Calculated properties

formula & system & functional & remark & result \\
\hline
freestanding (101)-oriented HfO₂ thin film 6 cation layers thick, cut from the ferroelectric orthorhombic Pca2_1 phase & polar axis c, 1×2 cell, with 1 × (O²⁻ added on the positive face and O²⁻ taken off on the negative face) per 73 Å² cell & LDA on r2SCAN+rVV10 geometries & not checked against measurements & surface energy (mean of both faces) 2.00 J/m²; energy relative to the bulk monoclinic (P21/c) phase 805.7 meV per cation; energy of the crystal that it was cut from relative to the bulk monoclinic (P21/c) phase 48.6 meV per cation; energy change from the bare film (per pair of charges put on the faces, negative if favorable) -1.763 eV; vacuum level at the polarization's positive face minus that at its negative face 0.24 eV \\
amorphous In-Ga-Zn-O (In:Ga:Zn = 10:1:1) & O atom (bonded to 3 In; 3.19 Å from the defect) at interstitial H (charge -1; as a hydroxyl; nearest metals Zn at 2.5 Å, In at 2.6 Å, In at 2.7 Å, In at 3.4 Å and In at 3.6 Å) & LAK on r2SCAN geometries & such values missed their lab check; a learned potential made the glass; it may ionize in a larger cell; metals trap two of the electrons, and in HSE06 such forms are almost never as stable as charge +1; includes a lasting rearrangement of the glass & quadrupole coupling C_Q of ¹⁷O 4.39 MHz \\
Si adatom on Si-terminated fluorite CoSi2(311) & ideal cut, lowest-energy termination & GGA-PBEsol & not checked against measurements; this ideal face wouldn't be stable in equilibrium & effective formation energy (against the bulk, stoichiometric crystal at 300 °C) -0.39 eV \\
gas-phase dissociative ionization e⁻ + SiMe3(O2CH) → SiMe3 + O2CH⁺ (rearranged) + 2 e⁻ & - & PBE0-D3(BJ)//ωB97X-D3(BJ) & not checked against measurements & thermochemical threshold energy at 0 K 12.74 eV \\
V_O–2F complex near the a-Al₂O₃/bixbyite In₂O₃(001) interface & 7.3 Å into the bixbyite In2O3 from interface 1 & HSE & one site in one model; not checked against measurements & binding energy (positive if bound) relative to 2 free F atoms (charge 0 before and after) 9.09 eV; binding energy (positive if bound) relative to 2 free F atoms (Fermi level at the VBM of bixbyite In2O3) 3.71 eV; binding energy (positive if bound) relative to 2 free F atoms (Fermi level at mid-gap of bixbyite In2O3) 6.31 eV; binding energy (positive if bound) relative to 2 free F atoms (Fermi level at the CBM of bixbyite In2O3) 8.91 eV \\
Si(100)-(2×1), with one NH2 and one H on each dimer, and every NH2 on the same side of the row & band of the Mo-Cl stretch of Cl bonded to Mo (mixed with the wag of NH2 bonded to Si; 2 modes per cell) at the reacting site after the step N-H* + MoO2Cl2 → N-MoO2Cl* + HCl, 1.2 nm² cell & GGA-PBEsol & the product may have lower forms & harmonic wavenumber (intensity-weighted mean) 422 cm-1 \\
amorphous In-Ga-Zn-O (In:Ga:Zn = 1:1:4) & O atom (bonded to 1 In and 3 Zn at 1.96 to 2.16 Å), defect-free, quenched sample 4 & HSE06 on r2SCAN geometries & such values missed their lab check; a learned potential made the glass & quadrupole coupling C_Q of ¹⁷O -2.37 MHz \\
aqueous half-reaction [Cu(C6H4NO2)(H2O)4]⁺ + e⁻ ⇌ [Cu(C6H4NO2)(H2O)] + 3 H2O & ligand, in any protonation state: picolinate & LC-ωPBE-D3(BJ)/SMD//B3LYP-D4 with no outer waters and a literature proton hydration energy & the same calculation in ωB97M-V/SMD missed its lab check; the method's mean absolute error on like measurements is 0.44 V; a structure keeps a stray imaginary mode & standard reduction potential vs SHE 0.48 V \\